Computed values

GaN (gallium nitride), Ga-site Mg adjacent to a vacant N site (MgGa–VN), charge +1, spin 1/2, about Cs symmetry, nucleus: Ga with 4 N at 1.93 to 1.98 Å, 3.06 Å from the atom with the most spin, mean of 2 alike, the lower in isotropic coupling's size of 2 such; DD-PBE0 on HSE06 geometries (remark: this charge is never the stable one); e²qQ/h for ⁶⁹Ga: 10.9 MHz; ∫(ρ↑ − ρ↓) dV over the atom's Voronoi cell: 0.004 electrons